Simulation summary

Formula	Case	Method	Remark	Vacancy exchange barrier with a neighboring W vacancy [eV]
substitutional Zn on the W site in amorphous W<sub>36</sub>Si<sub>14</sub>N<sub>50</sub>	mean over sites	RPBE on r2SCAN geometries	not checked against measurements; a learned potential made the glass; the glass settled further at some sites; only 2 sites gave a value; sites were chosen for an easy hop of the host's atom	0.48
P on W's site in amorphous Ta40W35Si25	mean over sites	PBEsol on r2SCAN geometries	not checked against measurements; a learned potential made the glass; only 2 sites gave a value; sites were chosen for an easy hop of the host's atom	0.84
substitutional Zr on the W site in amorphous Ni<sub>55</sub>W<sub>45</sub>	mean over sites	r2SCAN	not checked against measurements; a learned potential made the glass; some hops end in hardly any well; only 1 site gave a value; sites were chosen for an easy hop of the host's atom	0.38